Simulation summary

CaB2SnO6 (R-3) by HSE06@PBE => calculated energy band gap 5.80 eV